DFT results

Crystal, Space group, Case, Method, Remark, Result
cubic Ni3Si, "Pm-3m, No. 221", "rhodium substituting for silicon, rich limits from the elemental reference phases or the onset of spontaneous vacancy formation, neglecting secondary compound phases", r2SCAN, not checked against measurements, "solution energy of Rh under Ni-rich conditions, relative to bulk Rh 1.29 eV; solution energy of Rh under Si-rich conditions, relative to bulk Rh 3.03 eV"
Mo2C, Pbcn, "interstitial B, most stable site, B next to 6 Mo and 2 C, B taken from B2H6 with release of H2", RPBE on rescaled r2SCAN geometries, not checked against measurements, energy of solution ΔE_sol (ZPE not included) 0.81 eV; energy of dissolution (r2SCAN ZPVE included) 0.51 eV
IrAl, Pm-3m, Ti on Al's site, RPBE on r2SCAN geometries, not checked against measurements, dissolution energy of Ti with elemental bulk Ti and Al as reference states 0.13 eV
cubic Mo3Al, "Pm-3n, No. 223", tin substituting for molybdenum, RPBE on r2SCAN geometries, not checked against measurements, dissolution energy of Sn with elemental bulk Sn and Mo as reference states 2.20 eV
TiB2, P6/mmm, interstitial Be, PBEsol on r2SCAN geometries, not checked against measurements; may not be converged with the cell's size; it pushes an atom of B off its site, heat of solution of Be from bulk beryllium 6.05 eV
cubic TiN, "Fm-3m, No. 225", interstitial niobium, PBEsol on r2SCAN geometries, not checked against measurements; it pushes an atom of Ti off its site, heat of solution of Nb from bulk niobium 10.03 eV
PtAl2, Fm-3m, "Cu on Al's site, rich limits set by the pure elements or spontaneous vacancies, ignoring other compounds", r2SCAN, not checked against measurements, "solution energy of Cu under Pt-rich conditions, relative to bulk Cu 0.00 eV; solution energy of Cu under Al-rich conditions, relative to bulk Cu 1.45 eV"
Ru2Al3, I4/mmm, Rh on Ru's site, RPBE on r2SCAN geometries, not checked against measurements, dissolution energy of Rh with elemental bulk Rh and Ru as reference states -0.76 eV
single interstitial B atom in a-Ta75Si25, -, "seeded in the largest open-volume sites and relaxed, site-averaged", RPBE on r2SCAN geometries, not checked against measurements; a learned potential made the glass, incorporation energy with respect to bulk B -0.63 eV
Ti3SiC2, P63/mmc, "Pt on Ti's site, the lowest of the inequivalent sites", r2SCAN, not checked against measurements, dissolution energy of Pt with elemental bulk Pt and Ti as reference states 2.78 eV
tetragonal Mo2N, "I41/amd, No. 141", bismuth substituting for molybdenum, PBEsol on r2SCAN geometries, "not checked against measurements; the host's order may not be its lowest; the perfect host can distort, which makes this less sure; may not be converged with the cell's size", dissolution energy of Bi with elemental bulk Bi and Mo as reference states 3.81 eV
Ta2AlC, P63/mmc, interstitial V, r2SCAN, not checked against measurements, heat of solution of V from bulk vanadium 2.42 eV
orthorhombic TiSi2, "Cmcm, No. 63", iridium substituting for titanium, optB86b-vdW on r2SCAN geometries, not checked against measurements, dissolution energy of Ir with elemental bulk Ir and Ti as reference states 2.41 eV
trigonal Ni2Al3, "P-3m1, No. 164", "osmium substituting for nickel, rich limits from the elemental reference phases or the onset of spontaneous vacancy formation, neglecting secondary compound phases", r2SCAN, not checked against measurements, "solution energy of Os under Ni-rich conditions, relative to bulk Os 0.97 eV; solution energy of Os under Al-rich conditions, relative to bulk Os -0.62 eV"
single interstitial W atom in a-GeS2, -, "q = 0, average of the lowest-energy sites of the cells", r2SCAN, not checked against measurements; a learned potential made the glass; the guest binds to a flaw of the glass in some cells, incorporation energy with respect to bulk W -1.19 eV; solution energy (atomic W reference) -9.12 eV
NbC, Fm-3m, Be on Nb's site, PBEsol on r2SCAN geometries, not checked against measurements; the ideal crystal is unstable in this method, dissolution energy of Be with elemental bulk Be and Nb as reference states 3.39 eV
amorphous Si52N56H16 (a model of Si-rich SiN:H at 13 at.% H concentration), -, "one Ar atom, most favorable site in one cell, center to nearest glass atom 2.11 Å before insertion, shortest contact after insertion 2.38 Å for Ar–H", r2SCAN+rVV10, not checked against measurements; the glass is a bond-switching model, energy of solution from the gas phase (negative if energetically favourable) 0.32 eV; zero-point energy correction to the solution energy 0.02 eV
cubic W, "Pm-3n, No. 223", "substitutional gallium, lowest-energy inequivalent site", RPBE on r2SCAN geometries, not checked against measurements, heat of solution of Ga from bulk gallium 0.68 eV
RuTi, Pm-3m, "Ta on Ti's site, rich limits set by the pure elements or spontaneous vacancies, ignoring other compounds", r2SCAN, not checked against measurements, "solution energy of Ta under Ru-rich conditions, relative to bulk Ta -1.04 eV; solution energy of Ta under Ti-rich conditions, relative to bulk Ta 0.66 eV"
hexagonal Pd2Si, "P-62m, No. 189", "copper substituting for palladium, lowest of the nonequivalent sites, elemental-reference or zero-vacancy-energy bounds for the rich limits, equilibrium with other compounds disregarded", r2SCAN, not checked against measurements, "solution energy of Cu under Pd-rich conditions, relative to bulk Cu 0.87 eV; solution energy of Cu under Si-rich conditions, relative to bulk Cu -0.17 eV"
an extra Pd atom in amorphous WSi2, -, "relaxed from the largest voids, mean over sites", PBEsol on r2SCAN geometries, not checked against measurements; a learned potential made the glass, incorporation energy with respect to bulk Pd -1.25 eV
HfC, Fm-3m, "Os on Hf's site, rich limits set by the pure elements or spontaneous vacancies, ignoring other compounds", r2SCAN, not checked against measurements, "solution energy of Os under Hf-rich conditions, relative to bulk Os 3.70 eV; solution energy of Os under C-rich conditions, relative to bulk Os 2.25 eV"
Mn_i in a-SiN:H ([H] = 20 at.%), -, "charge state +2, EF at midgap, averaged over the lowest-energy site of each cell", PBEsol on r2SCAN geometries, not checked against measurements; the glass is a bond-switching model; the guest binds to a flaw of the glass in some cells, incorporation energy with respect to bulk Mn 2.54 eV; solution energy (atomic Mn reference) -2.01 eV
tetragonal TiAl3, "I4/mmm, No. 139", "osmium substituting for titanium, rich limits from the elemental reference phases or the onset of spontaneous vacancy formation, neglecting secondary compound phases", r2SCAN, not checked against measurements, "solution energy of Os under Ti-rich conditions, relative to bulk Os 0.52 eV; solution energy of Os under Al-rich conditions, relative to bulk Os -1.22 eV"